Computed values

[r2SCAN] Au2La2Pd (space group C2/m, #12): reflectivity (450 nm) = 38 %, reflectivity (550 nm) = 45 %, reflectivity (633 nm) = 54 %, reflectivity (650 nm) = 56 %
[r2SCAN] MnRh2Ti (space group P4/mmm, #123): reflectivity (450 nm) = 54 %, reflectivity (550 nm) = 50 %, reflectivity (633 nm) = 53 %, reflectivity (650 nm) = 53 %
[r2SCAN] Be3Ti (space group R-3m, #166): reflectivity (450 nm) = 50 %, reflectivity (550 nm) = 51 %, reflectivity (633 nm) = 53 %, reflectivity (650 nm) = 54 %
[r2SCAN] B4Ni4Sr (space group P4_2/n, #86): reflectivity (450 nm) = 46 %, reflectivity (550 nm) = 49 %, reflectivity (633 nm) = 52 %, reflectivity (650 nm) = 53 %
[r2SCAN+rVV10] AuBa2GaN (space group P2_1/m, #11): reflectivity (450 nm) = 32 %, reflectivity (550 nm) = 27 %, reflectivity (633 nm) = 32 %, reflectivity (650 nm) = 32 %
[r2SCAN] Ag3CaGa2 (space group P6/mmm, #191): reflectivity (450 nm) = 69 %, reflectivity (550 nm) = 66 %, reflectivity (633 nm) = 65 %, reflectivity (650 nm) = 65 %
[r2SCAN] Pd6AgAu2 (space group C2/m): reflectivity (450 nm) = 57 %, reflectivity (550 nm) = 63 %, reflectivity (633 nm) = 66 %, reflectivity (650 nm) = 66 %
[r2SCAN] In2NOSc6 (space group Fm-3m, #225): reflectivity (450 nm) = 50 %, reflectivity (550 nm) = 47 %, reflectivity (633 nm) = 49 %, reflectivity (650 nm) = 54 %
[r2SCAN] ZrWGe (space group Pnma): reflectivity (450 nm) = 48 %, reflectivity (550 nm) = 51 %, reflectivity (633 nm) = 50 %, reflectivity (650 nm) = 51 %
[r2SCAN] AuNi2RhSc4 (space group R-3m, #166): reflectivity (450 nm) = 32 %, reflectivity (550 nm) = 36 %, reflectivity (633 nm) = 47 %, reflectivity (650 nm) = 49 %
[r2SCAN] Au2Zn (space group I4/mmm): reflectivity (450 nm) = 63 %, reflectivity (550 nm) = 78 %, reflectivity (633 nm) = 85 %, reflectivity (650 nm) = 86 %
[r2SCAN+rVV10] Ga2GeSb (space group I-42d, #122): reflectivity (450 nm) = 29 %, reflectivity (550 nm) = 25 %, reflectivity (633 nm) = 16 %, reflectivity (650 nm) = 18 %
[r2SCAN] AgNiS2 (space group R-3m, #166): reflectivity (450 nm) = 43 %, reflectivity (550 nm) = 38 %, reflectivity (633 nm) = 34 %, reflectivity (650 nm) = 32 %
[r2SCAN] P4Pt2Sr3 (space group C2/m, #12): reflectivity (450 nm) = 38 %, reflectivity (550 nm) = 35 %, reflectivity (633 nm) = 33 %, reflectivity (650 nm) = 33 %
[r2SCAN] AgGa3Zn2 (space group Fddd, #70): reflectivity (450 nm) = 76 %, reflectivity (550 nm) = 76 %, reflectivity (633 nm) = 77 %, reflectivity (650 nm) = 77 %
[r2SCAN] IrNb6Ta (space group Cmmm, #65): reflectivity (450 nm) = 58 %, reflectivity (550 nm) = 66 %, reflectivity (633 nm) = 66 %, reflectivity (650 nm) = 67 %
[r2SCAN] PtSn4Sr2Zn3 (space group P-4m2, #115): reflectivity (450 nm) = 55 %, reflectivity (550 nm) = 56 %, reflectivity (633 nm) = 49 %, reflectivity (650 nm) = 47 %
[r2SCAN] Nb5Si2As (space group I4/mcm): reflectivity (450 nm) = 47 %, reflectivity (550 nm) = 51 %, reflectivity (633 nm) = 52 %, reflectivity (650 nm) = 53 %
[r2SCAN] MgTaZr2 (space group Pmmm, #47): reflectivity (450 nm) = 55 %, reflectivity (550 nm) = 58 %, reflectivity (633 nm) = 58 %, reflectivity (650 nm) = 59 %
[r2SCAN+rVV10] AgBa2Sb2 (space group C2/m, #12): reflectivity (450 nm) = 43 %, reflectivity (550 nm) = 41 %, reflectivity (633 nm) = 43 %, reflectivity (650 nm) = 42 %
[r2SCAN] ZrTiAs (space group I4/mmm): reflectivity (450 nm) = 50 %, reflectivity (550 nm) = 50 %, reflectivity (633 nm) = 52 %, reflectivity (650 nm) = 53 %
[r2SCAN] Co4MgSn6 (space group I-42m, #121): reflectivity (450 nm) = 49 %, reflectivity (550 nm) = 49 %, reflectivity (633 nm) = 48 %, reflectivity (650 nm) = 48 %
[r2SCAN] Pd3Pt2Sb2 (space group C2/m, #12): reflectivity (450 nm) = 52 %, reflectivity (550 nm) = 55 %, reflectivity (633 nm) = 56 %, reflectivity (650 nm) = 57 %
[r2SCAN] WC-type CrC (space group P-6m2): reflectivity (450 nm) = 58 %, reflectivity (550 nm) = 59 %, reflectivity (633 nm) = 59 %, reflectivity (650 nm) = 58 %